1. Cr(NH₃)₃Br₃ (space group P1̄, #2): HSE06 computed bandgap 3.45 eV
2. VPO4 (space group P63mc): HSE06 computed bandgap 3.66 eV
3. Sr₂MnAsO₆ (space group I4/m, #87): HSE06 computed bandgap 1.79 eV
4. CaZr₄O₉ (space group C2/m, #12): HSE06 computed bandgap 3.46 eV